Rb₂CmBr₆ (P3̄m1, No. 164) / HSE06 / calculated bandgap 0.0 eV